tetragonal Th3Ru (I-42m) / r2SCAN, for the best-conducting or the mean polarisation / energy of the lowest plasmon for the best-conducting or the mean polarisation: 12.99 eV
tetragonal Cs2AgBr4 (I4/mmm) / r2SCAN, for the best-conducting or the mean polarisation / energy of the lowest plasmon for the best-conducting or the mean polarisation: 1.27 eV
Zr2Pd (I4/mcm), wavelength: 633, thickness: 10 / PBEsol, for the best-conducting or the mean polarisation / energy of the lowest plasmon for the best-conducting or the mean polarisation: 14.88 eV
cubic SrHg2Cd (Fm-3m), wavelength: 633, thickness: 10 / PBEsol, for the best-conducting or the mean polarisation / energy of the lowest plasmon for the best-conducting or the mean polarisation: 6.72 eV
tetragonal Li2Sn5 (P4/mbm) / r2SCAN, for the best-conducting or the mean polarisation / energy of the lowest plasmon for the best-conducting or the mean polarisation: 14.13 eV
BaSr (Pm-3m) / r2SCAN, for the best-conducting or the mean polarisation / energy of the lowest plasmon for the best-conducting or the mean polarisation: 5.67 eV
cubic bismuth antimonide (BiSb) (Fm-3m) / r2SCAN+rVV10, for the best-conducting or the mean polarisation / energy of the lowest plasmon for the best-conducting or the mean polarisation: 5.21 eV
Li2Pd2Sn (R3m) / r2SCAN, for the best-conducting or the mean polarisation / energy of the lowest plasmon for the best-conducting or the mean polarisation: 11.81 eV
Li2Mg2HgCd5 (R-3m) / r2SCAN, for the best-conducting or the mean polarisation / energy of the lowest plasmon for the best-conducting or the mean polarisation: 8.63 eV
trigonal BaPb3Sn2 (P-3m1), wavelength: 689, thickness: 10 / r2SCAN, for the best-conducting or the mean polarisation / energy of the lowest plasmon for the best-conducting or the mean polarisation: 11.33 eV
Li2Au2Sn (R-3m), wavelength: 633, thickness: 10 / PBEsol, for the best-conducting or the mean polarisation / energy of the lowest plasmon for the best-conducting or the mean polarisation: 10.08 eV
hexagonal MoNiP2 (P6_3/mmc) / r2SCAN, for the best-conducting or the mean polarisation (remark: above a zero of ε1 at 0.56 eV that is too damped to count) / energy of the lowest plasmon for the best-conducting or the mean polarisation: 21.95 eV